Al₁₁InO₁₇ in #194; r²SCAN; r2SCAN E_g w/o SOC 4.05 eV
K2GeOS2 in C2/m; r²SCAN; r2SCAN E_g w/o SOC 3.46 eV
BaGe2F6 in C2/c; r²SCAN; r2SCAN E_g w/o SOC 4.65 eV
Cs2Rb3AuP2 in P63/mmc; r²SCAN; r2SCAN E_g w/o SOC 0.52 eV
HfGeCl₆ in #163; r²SCAN; r2SCAN E_g w/o SOC 3.57 eV
Hf₃InF₁₅ in #167; r²SCAN; r2SCAN E_g w/o SOC 7.04 eV
LuNaTe₂ in #164; r²SCAN; r2SCAN E_g w/o SOC 1.55 eV
AgK₄Br₅ in #79; r²SCAN; r2SCAN E_g w/o SOC 3.40 eV
HgAgTlS₂ in #12; r²SCAN; r2SCAN E_g w/o SOC 0.58 eV
CaKAsI₆ in #149; r²SCAN; r2SCAN E_g w/o SOC 2.70 eV
Cs2Pb2SeS2 in C2/m; r²SCAN; r2SCAN E_g w/o SOC 1.23 eV
CdYFrS₃ in #63; r²SCAN; r2SCAN E_g w/o SOC 3.16 eV
Ca₃Br₅Cl in #65; r²SCAN; r2SCAN E_g w/o SOC 5.02 eV
SrGeWO₆ in #149; r²SCAN; r2SCAN E_g w/o SOC 3.01 eV
Na2ZnB2O5 in C2/c; r²SCAN; r2SCAN E_g w/o SOC 4.04 eV
CaIn2O4 in Cmcm; r²SCAN; r2SCAN E_g w/o SOC 2.36 eV; vs measured: CaIn2O4 (Pnma): band gap = 3.2 eV (powder, approximate, RuO2-loaded photocatalyst)